1. amorphous HfO2 with 6.7 OH per nm², reaction O-H* + HfCp(OMe)3 → O-Hf(C5H5)(OMe)2* + MeOH (HfCp(OMe)3 = (cyclopentadienyl)trimethoxohafnium) at a full inhibitor layer of (dimethylamino)trimethylsilane (bound by SiMe3(NMe2) + H* → SiC3H9* + C2H7N; 2.5 per nm²), less one molecule per cell,, 1.19 nm² cell, gas at 10 Pa: transition-state theory on r²SCAN+rVV10 (remark: not checked against measurements; one patch of a glass that a learned potential made; with estimated vibrations) Arrhenius activation energy of the reaction from the adsorbed state (250 °C) 0.85 eV, log10 of the prefactor of the reaction from the adsorbed state in s⁻¹ (250 °C) 13.1, log10 of the rate constant of the reaction from the adsorbed state in s⁻¹ (250 °C) 4.9, log10 of the reaction probability per collision (250 °C) -4.3
2. wurtzite CoO(0001) with 5.7 bridging OH per nm² (a model of native cobalt oxide), reaction C4H9S* → C4H8 + SH* at a full inhibitor layer of butanethiol (bound by BuSH + OH* → C4H9S* + H2O; 5.7 per nm²), slab cell with a surface area of 1.40 nm²: rev-vdW-DF2//r²SCAN+rVV10 (remark: r2SCAN+rVV10 missed its lab check on layers' densities and losses; a lower path may exist; a structure isn't fully relaxed; this method nearly closes the oxide's gap) activation barrier 1.90 eV
3. TiN(111) + 1 ML O (next-layer N sites) + 1/3 ML H (on O), tetrakis(dimethylamido)hafnium adsorbed on a full inhibitor layer of 3-hexyne (bound by hexyne + H* → C6H11*; 3.1 per nm²), slab cell with a surface area of 1.62 nm²: transition-state theory on r²SCAN+rVV10 (remark: not checked against measurements; with estimated vibrations) log10 of the rate constant of molecular desorption in s⁻¹ (150 °C) 12.1
4. bare W(110) slab, reaction Al(iBu)3 → Al(iBu)2* + iBu* (Al(iBu)3 = triisobutylaluminium) at a full inhibitor layer of aniline (bound by aniline → C6H6N* + ½ H2; 2.7 per nm²), slab cell with a surface area of 1.48 nm²: r²SCAN+rVV10 (remark: an unconfirmed saddle) reacting Al-C distance at the transition state 2.96 Å, reacting Al-W distance at the transition state 2.90 Å, reacting C-W distance at the transition state 2.37 Å
5. bare Cu(111) slab, reaction SiMe2Cl2 → C2H5Cl2Si* + H* (by C-H scission; SiMe2Cl2 = dichlorodimethylsilane), slab cell with a surface area of 0.88 nm²: RPBE//r²SCAN+rVV10 (remark: r2SCAN+rVV10 missed its lab check on barriers) activation barrier (from the adsorbed state) 1.91 eV, transition-state energy (relative to the separated reactants) 2.33 eV
6. amorphous SiO2 surface bearing 4.1 OH groups per nm², reaction O-H* + Mn(iPr-amd)2 → O-Mn(iPr-amd)* + HiPr-amd (Mn(iPr-amd)2 = bis(N,N'-diisopropylacetamidinato)manganese) at a full inhibitor layer of (dimethylamino)trimethylsilane (bound by SiMe3(NMe2) + H* → SiC3H9* + C2H7N; 2.8 per nm²), slab cell with a surface area of 1.45 nm²: r²SCAN+rVV10 (remark: one patch of a glass that a learned potential made; the slab has a lower form) reacting H-N distance at the transition state 1.33 Å, reacting Mn-O distance at the transition state 2.47 Å, reacting O-H distance at the transition state 1.26 Å, reacting Mn-N distance at the transition state (shorter of two) 2.12 Å, reacting Mn-N distance at the transition state (longer of two) 2.38 Å
7. bare Ru(0001) slab, bis(ethylcyclopentadienyl)ruthenium adsorbed on a full inhibitor layer of benzenethiol (bound by PhSH → C6H5S* + ½ H2; 1.9 per nm²), slab cell with a surface area of 1.57 nm²: r²SCAN+rVV10 shortest distance from the molecule's H to an inhibitor's H 2.07 Å, height of the precursor's Ru above the undisturbed layer's top heavy atom 4.1 Å, net Bader charge of the adsorbed molecule 0.00 e
8. amorphous Si3N4 with surface densities of 4.3 NH2 and 4.3 NH per nm², reaction NH2* + ethanedithiol → C2H5S2* + NH3 (ethanedithiol = 1,2-ethanedithiol), 1.16 nm² periodic slab, gas held at 10 Pa: transition-state theory on optB88-vdW//r²SCAN+rVV10 (remark: not checked against measurements; its edge-sharing tetrahedra may be unusually reactive; one patch of a glass that a learned potential made; the slab has a lower form) Arrhenius activation energy of desorption of the gaseous product (250 °C) 0.43 eV, log10 of the rate constant of desorption of the gaseous product in s⁻¹ (250 °C) 10.6
9. bare a-Al2O3, reaction [C6H6N]* + Ru(tmm)(CO)3 → [C6H6N]Ru(tmm)(CO)2* + CO (Ru(tmm)(CO)3 = tricarbonyl(trimethylenemethane)ruthenium) at a full inhibitor layer of aniline (bound by aniline → C6H6N* + H*; 2.7 per nm²), less one molecule per cell,, 1.11 nm² periodic slab, gas held at 10 Pa: transition-state theory on rev-vdW-DF2//r²SCAN+rVV10 (remark: not checked against measurements; from a constrained structure, not a true saddle; one patch of a glass that a learned potential made; with estimated vibrations) log10 of the net rate per site in s⁻¹, ignoring competing reactions (150 °C) -21.7, log10 of the net rate per site in s⁻¹, ignoring competing reactions (250 °C) -17.5, log10 of the net rate per site in s⁻¹, ignoring competing reactions (350 °C) -14.6
10. bare cubic TaN(100), distorted, HfCl4 adsorbed on a full inhibitor layer of (dimethylamino)trimethylsilane (bound by SiMe3(NMe2) → SiC5H14N* + ½ H2; 1.9 per nm²), less one molecule per cell,, slab cell with a surface area of 1.54 nm²: transition-state theory on r²SCAN+rVV10 (remark: not checked against measurements; its electronic state is in doubt; the ideal slab's distortion is peculiar to this cell; with estimated vibrations) Arrhenius activation energy of molecular desorption (250 °C) 3.15 eV, log10 of the prefactor of molecular desorption in s⁻¹ (250 °C) 18.0, log10 of the rate constant of molecular desorption in s⁻¹ (150 °C) -19.6, log10 of the rate constant of molecular desorption in s⁻¹ (250 °C) -12.4, log10 of the rate constant of molecular desorption in s⁻¹ (350 °C) -7.5
11. amorphous WO3 surface bearing 4.1 OH groups per square nanometer, a model of the native oxide on W metal, reaction C4H10O3P* + H2 → BuPO3H2 + H* at a full inhibitor layer of butylphosphonic acid (bound by BuPO3H2 + OH* → PC4H10O3* + H2O; 1.4 per nm²), slab cell with a surface area of 1.46 nm²: r²SCAN+rVV10 (remark: this method missed its lab check on layers' densities and losses; one patch of a glass that a learned potential made; other bonds change too) reaction energy (from the separated reactants to the separated products) 2.51 eV, desorption energy of the gaseous product 1.26 eV
12. Mo native oxide, modeled as a-MoO3 with 4.1 OH/nm², reaction Ru(tmm)(CO)3 → Ru(tmm)(CO)2* + CO (Ru(tmm)(CO)3 = tricarbonyl(trimethylenemethane)ruthenium) at a full inhibitor layer of 3-hexyne (bound by hexyne + H* → C6H11*; 2.7 per nm²), 1.46 nm² periodic slab, gas held at 10 Pa: transition-state theory on optB88-vdW//r²SCAN+rVV10 (remark: not checked against measurements; an unconfirmed saddle; one patch of a glass that a learned potential made; with estimated vibrations) log10 of the rate constant of the reaction from the adsorbed state in s⁻¹ (250 °C) -3.8, log10 of the reverse rate constant in s⁻¹ (250 °C) 9.7, log10 of the reaction probability per collision (250 °C) -15.6